Calculated properties

Formula  Symmetry  Case  Method  Remark  Result
AgZn3GaS5  P1  B substituting for Zn (site 1 of 6), 1 in 12  GAM  -  M<sub>tot</sub> per cell 0.999 Bohr magnetons; highest spin moment of any atom 0.284 Bohr magnetons
MoPt  P4/mmm  (101) surface, 9.0 Å film  r2SCAN meta-GGA  -  workfunction 5.02 eV
Sn<sub>3</sub>TiS<sub>2</sub>Se<sub>6</sub>  P3m1, trigonal  zirconium atom occupying a titanium lattice site (Zr<sub>Ti</sub>), 1 in 4  r²SCAN+D3(BJ)  -  substitution energy -1.01 eV
Ni<sub>4</sub>Ru  Immm, orthorhombic  (001)-oriented surface, 12.4 Å film  DFT (PBEsol)  -  D(E) averaged from about 0.2 eV below to about 0.2 eV above E<sub>F</sub> 1.403 states/eV per atom
Al<sub>8</sub>CuPt<sub>3</sub>  C2/m, monoclinic  gold atom occupying a platinum lattice site (Au<sub>Pt</sub>) (site 2 of 2), 1 in 9  r2SCAN meta-GGA  doubtful: it includes the strain energy of another functional's geometry  substitution energy 1.39 eV
Sr4CaO5  I4/m  (110) surface, 22.6 Å film  vdW-DF  -  E<sub>vac</sub> − E<sub>CBM</sub> 0.34 eV
Re2SSe2Te  P-1  Cr substituting for Re (next to 3 Re, 1 S, 3 Se and 2 Te), 1 in 12  r²SCAN+rVV10  doubtful: it includes the strain energy of another functional's geometry  substitution energy -0.06 eV
GaIn<sub>2</sub>P<sub>2</sub>Sb  I-4m2, tetragonal  -  DFT (PBEsol)  without LO-TO splitting  ω<sub>max</sub>(Γ) 309 1/cm
GaAu<sub>2</sub>BaSi  P4/nmm, tetragonal  (100)-oriented surface, 9.1 Å film  DFT (PBEsol)  -  workfunction 3.65 eV
hcp ruthenium  -  -  BEEF-vdW  -  D(E) averaged from about 0.4 eV below to about 0.4 eV above E<sub>F</sub> 0.830 states/eV per atom
InAu<sub>2</sub>Zr<sub>3</sub>  P4/mmm, tetragonal  titanium atom occupying a zirconium lattice site (Ti<sub>Zr</sub>) (next to 4 Au, 4 In and 4 Zr), 1 in 12  r2SCAN meta-GGA  -  D(E) averaged from about 0.4 eV below to about 0.4 eV above E<sub>F</sub> 0.885 states/eV per atom
In3AlGaP2As3  Pm  -  HSE06 hybrid DFT  -  calculated band gap 1.03 eV